Simulation summary

## SrMgOS (space group R3m), at a pressure of 8 GPa
HSE06@PBE results
computed smallest direct gap: 3.534 eV